Computed values

RuO2 on Ru(0001) with 5.9 preadsorbed I atoms per nm², in-plane cell area 1.02 nm² by rev-vdW-DF2 → shortest bond from adsorbate Ru to surface Ru 2.48 Å, nearest-neighbour O_ads–Ru_surf distance 1.91 Å, longest Ru-O bond length in the adsorbate 1.90 Å